DFT results

| compound | functional | calculated minimum direct band gap [eV] | experimental value |
|---|---|---|---|
| B1 NaF | DFT-PBE | 6.119 | band gap 12.0 eV (298 K, approximate value) |